{"compound": "PaCl4", "space_group": "I41/amd", "method": "r²SCAN+rVV10 shifted to the HSE06 gap", "zero-frequency electronic refractive index": 1.89, "ion-clamped dielectric constant": 3.58, "refractive index at 589 nm": 1.93, "double refraction at long wavelengths": 0.050, "optical anisotropy Δn (589 nm)": 0.057, "Abbe number": 34}
{"compound": "triclinic C26H36Al2Cl6N2", "space_group": "P-1", "method": "r²SCAN+rVV10", "electron DOS mass m_de [m₀]": 14, "effective DOS N_c (T = 300 K) [cm^-3]": 1.4e+21, "gap to the next-higher conduction band [eV]": 3.29, "effective mass of a hole (m*_h) [m₀]": 20, "m*_DOS,h [m₀]": 8.0, "hole effective density of states (Nv) at 300 K [cm^-3]": 5.7e+20}
{"compound": "cubic ordered Mg0.125Cd0.875Te", "space_group": "F-43m", "method": "r²SCAN+rVV10", "electron DOS mass m_de [m₀]": 0.11, "effective DOS N_c (T = 300 K) [cm^-3]": 9e+17, "gap to the next-higher conduction band [eV]": 0.80, "effective mass of a hole (m*_h) [m₀]": 0.62, "m*_DOS,h [m₀]": 1.8, "hole effective density of states (Nv) at 300 K [cm^-3]": 6.2e+19}
{"compound": "Rb2TlInCl4", "space_group": "P2/m", "method": "r2SCAN meta-GGA", "electronic band gap at the r2SCAN level without SOC [eV]": 3.21}
{"compound": "monoclinic Cs2SrCo3F12", "space_group": "C2/m", "method": "HSE06 hybrid DFT", "theoretical bandgap energy [eV]": 1.5}
{"compound": "orthorhombic MgNiB4", "space_group": "Cmmm", "method": "r2SCAN meta-GGA", "Re(ε) at 633 nm": 7.9, "dielectric loss factor ε″ at 633 nm wavelength": 12}
{"compound": "cubic Ra2SrRhO6", "space_group": "Fm-3m", "method": "r2SCAN meta-GGA", "magnitude of the Rh spin magnetic moment with spin-orbit coupling [μ_B]": 1.26, "magnitude of the O spin magnetic moment with spin-orbit coupling [μ_B]": 0.17}
{"compound": "ScWTcOs", "space_group": "F-43m", "method": "r2SCAN meta-GGA", "average volume per atom [A^3/atom]": 16}